Simulation summary

Compound; Space group; Case; Method; Semilocal electron affinity [eV]; Semilocal ionisation energy [eV]
Ga2Al2SeS5; Pc; (010) slab; r2SCAN+rVV10; 3.62; 6.14